Calculated properties

r2SCAN+rVV10 gives I-42d CuBS2(101) on Ibam Ba2ZnBi2(010) a work of separation of 0.948 J/m², a shortest distance across of 2.51 Å and an interface dipole of 1.34 eV. r2SCAN+rVV10 predicts that cubic tantalum nitride (100) with a LaRh(010) overlayer has a work of separation of 1.48 J/m², a shortest distance across of 2.06 Å and a contact potential of -0.381 eV. r2SCAN+rVV10 predicts that P6/mmm TaB2(0001) on I-42m Cu2ZnGeS4(001) (remark: this method failed a lab check: work of separation) has a work of separation of 2.85 J/m². r2SCAN+rVV10 predicts that palladium(111) with a chromium aluminum carbide (0001) overlayer has a work of separation of 5.82 J/m², a shortest distance across of 2.53 Å and a contact potential of -0.850 eV. r2SCAN+rVV10 gives P-3m1 HfSe2(0001) on F-43m InSb(110) a work of separation of 0.211 J/m², a shortest distance across of 3.52 Å and an interface dipole of 0.358 eV. r2SCAN+rVV10 gives Fm-3m Pt(110) on I-42d CuAlSe2(110) (remark: this method failed a lab check: work of separation) a work of separation of 2.38 J/m². r2SCAN+rVV10 gives copper dialuminide (110) with an YNi₂(111) overlayer a work of separation of 3.47 J/m², a shortest distance across of 2.44 Å and a contact potential of -0.678 eV. r2SCAN+rVV10 predicts that titanium dioxide (100) (P4₂/mnm) with a calcium selenide (100) overlayer has a work of separation of 0.369 J/m², a shortest distance across of 2.42 Å and an interface dipole of -0.443 eV. r2SCAN+rVV10 predicts that copper gallium diselenide (101) with a lithium oxide (111) overlayer has a work of separation of 0.385 J/m², a shortest distance across of 1.93 Å and an interface dipole of -2.18 eV. r2SCAN+rVV10 gives magnesium(0001) with a monoclinic molybdenum dioxide (010) overlayer a work of separation of 2.10 J/m², a shortest distance across of 2.00 Å and a contact potential of 2.32 eV. r2SCAN+rVV10 predicts that copper(100) with a Zr₃AlN(001) overlayer, coincidence cell 3 has a work of separation of 3.23 J/m², a shortest distance across of 2.46 Å and a contact potential of -0.786 eV. r2SCAN+rVV10 predicts that I41/a CaWO4(001) on P63/mmc Li3As(0001) has a work of separation of 0.667 J/m², a shortest distance across of 1.87 Å and an interface dipole of 0.449 eV. r2SCAN+rVV10 predicts that MgAu(110) with a neodymium monoselenide (100) overlayer has a work of separation of 1.25 J/m², a shortest distance across of 2.95 Å and a contact potential of -1.65 eV. r2SCAN+rVV10 gives tetragonal zirconia(001) with a silver(100) overlayer (remark: this method failed a lab check: work of separation) a work of separation of 0.641 J/m². r2SCAN+rVV10 gives I4/mmm Bi2O2Se(101) on R-3m RbYS2(11-20) a work of separation of 0.730 J/m², a shortest distance across of 2.16 Å and an interface dipole of -0.131 eV. r2SCAN+rVV10 gives bcc tungsten(110) with a V₆C₅(0001) overlayer, coincidence cell 2 a work of separation of 6.00 J/m², a shortest distance across of 1.97 Å and a contact potential of 0.417 eV. r2SCAN+rVV10 predicts that Mo₃Ge(110) with a platinum(110) overlayer has a work of separation of 6.30 J/m², a shortest distance across of 2.55 Å and a contact potential of 1.45 eV. r2SCAN+rVV10 gives the BaO-terminated barium zirconate (001) (cubic perovskite type)–zirconium(0001) interface (remark: this method failed a lab check: a work of adhesion's change between two substrates) a work of separation of 1.42 J/m², a work of adhesion (at most twice the metal's surface energy) of 1.42 J/m² and a contact angle of 106 degrees. r2SCAN+rVV10 predicts that Fm-3m KBr(100) on P4/nmm LaSF(001) has a work of separation of 0.253 J/m², a shortest distance across of 3.20 Å and an interface dipole of -0.842 eV. r2SCAN+rVV10 predicts that silicon(100) with a calcium sulfide (100) overlayer has a work of separation of 1.11 J/m², a shortest distance across of 2.34 Å and an interface dipole of -2.22 eV. r2SCAN+rVV10 gives Au(111) on SnO2(110) (rutile structure) (remark: this method failed a lab check: a work of adhesion's change between two substrates) a work of separation of 1.07 J/m², a work of adhesion (at most twice the metal's surface energy) of 1.07 J/m² and a contact angle of 97.3 degrees. r2SCAN+rVV10 predicts that FeNi(001) with a nickel disilicide (110) overlayer has a work of separation of 3.96 J/m², a shortest distance across of 2.15 Å and a contact potential of 0.207 eV. r2SCAN+rVV10 gives Pmc21 AlInN2(100) [wurtzite (11-20)] on Pnnm CaBr2(110) a work of separation of 0.752 J/m², a shortest distance across of 2.41 Å and an interface dipole of -0.239 eV. r2SCAN+rVV10 gives monoclinic molybdenum dioxide (100) with a nickel monosilicide (001) overlayer, coincidence cell 3 a work of separation of 2.00 J/m², a shortest distance across of 1.68 Å and a contact potential of 0.252 eV.